Calculated properties

Within optB88-vdW//rev-vdW-DF2, adsorbed OH on Mo(110) with preadsorbed (CH3)3CN at 1.7 per nm² (1.75 nm² cell) (remark: the same calculation in rev-vdW-DF2 missed its lab check on clean surfaces; the clean surface's cell may differ in width) is found to have a change in adsorption energy from the clean surface (positive if weaker) of 0.01 eV. atomic O adsorbed on Ru(0001) precovered with 0.6 cymene per nm² (1.59 nm² cell, cymene: p-cymene) was studied in rev-vdW-DF2 (remark: this method missed its lab check on clean surfaces; the clean surface's cell may differ in width), where its change in adsorption energy from the clean surface (positive if weaker) equals -0.07 eV. Within rev-vdW-DF2, H2 adsorbed on Rh(111) precovered with 7.9 O per nm² (1.01 nm² cell) (remark: this method missed its lab check on clean surfaces; it may split as it lands; it binds differently on the clean surface) is found to have a change in adsorption energy from the clean surface (positive if weaker) of 0.39 eV. Within optB88-vdW//rev-vdW-DF2, HF adsorbed on Ir(211) precovered with 12.8 F per nm² (1.09 nm² cell) (remark: the same calculation in rev-vdW-DF2 missed its lab check on clean surfaces; the layer rearranges into a higher form than its reference, and a lower one may exist; an adsorbed state may be short-lived; it binds differently on the clean surface) is found to have a change in adsorption energy from the clean surface (positive if weaker) of -0.04 eV. Within r2SCAN+rVV10//rev-vdW-DF2, Ni(CO)4 adsorbed on Al/Ni-terminated NiAl(110) precovered with 6.4 CO per nm² (0.94 nm² cell) (remark: the same calculation in rev-vdW-DF2 missed its lab check on clean surfaces; it binds differently on the clean surface) is found to have a change in adsorption energy from the clean surface (positive if weaker) of 0.37 eV. Within r2SCAN+rVV10//rev-vdW-DF2, Al(CH3)3 adsorbed on Al-terminated RuAl(100) precovered with 1.2 (EtCp) per nm² (1.61 nm² cell) (remark: the same calculation in rev-vdW-DF2 missed its lab check on clean surfaces; the search may have missed a lower arrangement of the layer; the clean surface's cell may differ in width) is found to have a change in adsorption energy from the clean surface (positive if weaker) of 0.25 eV.